DFT results

When Zn incorporated on the Ag sublattice (ZnAg) in Mg4RhAg (space group P4/mmm) (sublattice concentration 1/4) is calculated with r²SCAN, the length of lattice vector a is 3.246 Å, the c is 10.15 Å, the average distance from the dopant site to its 8 nearest neighbors is 2.829 Å and the ΔV/V (per-atom volumes) is -0.499 %.